First-principles data

Crystal, Space group, System, Method, Remark, IP [eV]
TaYN₂O(010) surface, "Pmc2₁, no. 26", film thickness 10.9 Å, DFT-PBEsol, -, 5.02
InTl₄Br₅(100) surface, "I4/m, no. 87", film thickness 10.3 Å, vdW-DF3-opt1, -, 5.49
SrO4Cl2, -, "neutral Sr vacancy in a sheet, 28-atom cell", DFT-HSE06, "doubtful: the run may have ended in a false, metastable or unconverged electronic or spin state", 5.72
Al₂In₂BAs₅(112̄0) surface, "R3m, no. 160", film thickness 4.0 Å, DFT-r2SCAN, -, 5.44
ZnCu₂Sr₂O₂S₂(100) surface, "I4/mmm, no. 139", film thickness 4.0 Å, r2SCAN+D3(BJ)-ATM, -, 1.97
PtSrO₃(101̄1) surface, "R3̄, no. 148", film thickness 9.2 Å, HISS, -, 6.26
Cs2AuMnBr6, I4/mmm, "(100) surface, 11.6 Å film", HISS, -, 7.36
TlScGeCl₆, -, "(112̄0) slab, slab thickness of about 10 Å, indexed in the ordered cell, Cl atoms nearest the surface replaced with Br", DFT-PBEsol, -, 6.59